DFT results

compound & space group & case & theory & remark & result \\
\hline
Hf₅Sn₄ & P6₃/mcm & at the r2SCAN equilibrium geometry & PBEsol + Boltzmann transport with a constant relaxation time & the same calculation in r2SCAN missed its lab check on Hall coefficients for a constant mean free path; so anisotropic that a polycrystal's value can lie far from the mean & low-field Hall coefficient R_0 for H ∥ a at T = 295 K 1.70 ×10⁻¹⁰ m³/C; ordinary weak-field Hall coefficient at 295 K with the field along the c axis (negative for electron-like carriers) 1.43 ×10⁻¹⁰ m³/C; orientationally averaged weak-field ordinary Hall coefficient at 295 K 1.61 ×10⁻¹⁰ m³/C \\
the reaction Ta(NH2)Cl3* → TaCl3* + NH2* on N-terminated ε-TaN(10-11) & - & - & optB88-vdW//rev-vdW-DF2 & this method puts whole depositions too far uphill & surface reaction energy ΔE, each adsorbate in its own cell -0.49 eV \\
Y-substituted wurtzite ZnO (cation-site fraction 8.33%) with compensating cation vacancies (cation-site fraction 4.17%) & - & relaxed lattice parameters and positions (zero stress), one Zn₄₂Y₄O₄₈ SQS, no configurational averaging & DFT (LDA) & not checked against measurements & unit-cell edge length a 3.197 angstrom; lattice parameter c 5.184 angstrom \\
aqueous-phase NH₃ attack cleaving the B–O linkage of a B(OH)₂-OSi(OH)₃ cluster representing borosilicate glass & - & associative pathway, 3 additional explicit waters, etchant concentration 1 mol/L & LC-ωPBE-D3(BJ)/SMD//B3LYP-D4 & this method missed its lab check & ΔG(separated reactants → reactant complex) at 25 °C 22.6 kJ mol⁻¹; free energy of the B–N bond-forming transition state TS1 relative to the isolated reactants at 25 °C 45.3 kJ mol⁻¹; relative Gibbs energy of intermediate 1 (adduct, 25 °C, separated reactants = 0) 3.7 kJ mol⁻¹; free energy at 25 °C of the second activated complex (3 hydrogen transfers) relative to the sum of the individual reactant free energies 78.7 kJ mol⁻¹; second-intermediate free energy referenced to the free reactants (adduct, 25 °C) 79.9 kJ mol⁻¹; ΔG(TS3, B–O cleavage) vs. separated reactants at 25 °C 95.5 kJ mol⁻¹ \\
Mo-doped ZnO (P63mc, 2.08% of Zn sites substituted, 8.8×10²⁰ cm⁻³) & - & periodic dopants in charge state q = 0, undoped lattice parameters from r2SCAN & DFT-r2SCAN & not checked against measurements & (E_F − E_CBM)_SOC − (E_F − E_CBM)_noSOC for the rigid-band pristine host with the same number of electrons 0.000 eV \\
reaction Ru(CH2CHCHCH2)(PhEt)* → Ru(cyclo[C(CHCH3)CHCHCHCHCH])(CH2CHCHCH2)* + H* on Ru(0001) precovered with 1.3 PhEt per nm² & - & 1.59 nm² cell, PhEt: ethylbenzene & harmonic transition-state theory on rev-vdW-DF2 & this method missed its lab check on clean surfaces' barriers; may be too fast, as any rise to the separated fragments isn't counted & log10 of the rate constant of the forward reaction in s⁻¹ at 200 °C 9.8; log10 of the rate constant of the forward reaction in s⁻¹ at 300 °C 10.3; log10 of the rate constant of the forward reaction in s⁻¹ at 400 °C 10.7; log10 of the reactive sticking probability at 300 °C, assuming no blocking by the layer 0.0 \\
S substituting for Co at the coincidence interface of B20 CoSi(001) with Ru(0001) & - & ground-state site, 1 solute atom / 0.96 nm², 5:15 surface-cell match, in-plane rotation 11.6°, strain in Ru 2.5% and -1.4% & DFT-r2SCAN & an idealized interface, with no sites tried inside the Ru; the host has moments that may be an artifact; the interface was relaxed in a higher electronic state & shortest S–Co interatomic distance involving the solute 2.14 angstrom; shortest S–Ru interatomic distance involving the solute 2.16 angstrom; shortest S–Si interatomic distance involving the solute 2.30 angstrom; q_Bader of the S solute -0.81 e; Voronoi volume V_V of solute S 11.9 Å3 \\
bare m-HfO₂(-111) surface & - & ordered monolayer of the sulfonic acid C6H6O3S (R-SO3H → RSO3* + H*, R = phenyl, H* on a surface anion) & rev-vdW-DF2 & not checked against measurements; a small difference, which magnifies errors & differential reaction energy per molecule from 2.29 to 4.58 molecules/nm² (negative = favorable) -1.6 eV \\
hydroxyl-terminated α-Al₂O₃(0001) at a bridging OH coverage of 15.3 nm⁻² & - & Mg atom (in C5H5Mg; bonded to 5 C, and to 3 O of the surface) of the adsorbed product of the step O-H* + MgCp2 → O-Mg(C5H5)* + CpH, adsorption density 0.73 nm⁻² & r2SCAN on r2SCAN+rVV10 geometries & the product may have lower forms & ground-state q_Bader(Mg) 1.67 e; Mg Bader charge (core-hole state, incl. hole charge) 2.27 e; screening electrons gained by the adsorbate with the core hole (Bader count, which overstates charge transfer) 0.21 \\
gaseous TeH(NEtMe) & - & name: (ethylmethylamido)hydridotellurium & PBE0-D3(BJ)//ωB97X-D3(BJ) & not checked against measurements; the ion is at best metastable & adiabatic IP 7.24 eV \\
the reaction Al(EtCp)I* → AlI* + (EtCp)* on Al/Ni-terminated NiAl(110) & - & - & r2SCAN+rVV10//rev-vdW-DF2 & this method puts whole depositions too far uphill & surface reaction energy ΔE, each adsorbate in its own cell 0.09 eV \\
anatase (titania) & - & silicon at an interstitial site (Siᵢ), most stable configuration on the diffusion path & DFT-PBEsol & not checked against measurements & relaxation volume for q = +4, E_F at the VBM 14.4 Å3; ΔV_rel (q = +4, E_F = E_C) 9.6 Å3 \\
SiClI* → SiI* + Cl* on C49 TiSi₂(021) (Si-terminated, a < c < b setting) & - & - & rev-vdW-DF2 & not checked against measurements & surface reaction energy ΔE, each adsorbate in its own cell -0.73 eV \\
gaseous MoCp & - & name: (cyclopentadienyl)molybdenum & r2SCAN-D4//ωB97X-D3(BJ) & - & E_el(doublet) − E_el(sextet) 0.47 eV; electronic energy of the quartet relative to the sextet 0.31 eV \\
a-InGaZnO₄ (cooling rate 3 K/ps) & - & Zn atom (bonded to 4 O at 1.86 to 2.10 Å), sample 8, generated by quenching, no defect introduced & r2SCAN with semicore states & such values missed their lab check; a learned potential made the glass & C_Q(⁶⁷Zn) -30.8 MHz \\
4-layer stack of GaS in AbbA BccB AbbA BccB stacking & - & bottom-up stacking notation, uppercase anions & rev-vdW-DF2 with spin-orbit coupling & not checked against measurements & average electrostatic potential at the atoms of layer 2 relative to those of layer 1 (layers numbered from the bottom) -9.1 mV; average electrostatic potential at the atoms of layer 3 relative to those of layer 2 (layers numbered from the bottom) 16.3 mV; average electrostatic potential at the atoms of layer 4 relative to those of layer 3 (layers numbered from the bottom) -22.8 mV \\